At the r2SCAN+rVV10 level, the Al5AgW2Ti (010) surface in Fmm2 (13.5 Å film) shows a DOS within ~0.2 eV of E_F of 0.623 states/eV per atom.